Calculated properties

Ni9AlSn2 (P4/mmm, #123)
functional: r2SCAN
3d-projected electron count per Ni site in the occupied bands: 8.9
Ni 3d-band center vs. EF (occupied states): -1.87 eV
3p-projected electron count per Al site in the occupied bands: 2.4
Al 3p-band center vs. EF (occupied states): -4.27 eV
5s-projected electron count per Sn site in the occupied bands: 1.5
Sn 5s-band center vs. EF (occupied states): -8.49 eV

La2Cu3Zn2 (C2/m, #12)
functional: r2SCAN
5d-projected electron count per La site in the occupied bands: 2.5
La 5d-band center vs. EF (occupied states): -2.03 eV
4f-projected electron count per La site in the occupied bands: 0.2
La 4f-band center vs. EF (occupied states): -1.64 eV
3d-projected electron count per Cu site in the occupied bands: 9.7
Cu 3d-band center vs. EF (occupied states): -3.26 eV

Eu2FeH6 (Fm-3m, #225)
functional: r2SCAN
1s-projected electron count per H site in the occupied bands: 1.1
occupied H 1s band centre relative to the VBM: -5.13 eV

Cs3K2AgBi2 (R-3m, #166)
functional: r2SCAN+rVV10
5p-projected electron count per Cs site in the occupied bands: 6.0
occupied Cs 5p band centre relative to the VBM: -9.91 eV
3p-projected electron count per K site in the occupied bands: 6.0
occupied K 3p band centre relative to the VBM: -14.90 eV
4d-projected electron count per Ag site in the occupied bands: 9.9
occupied Ag 4d band centre relative to the VBM: -4.06 eV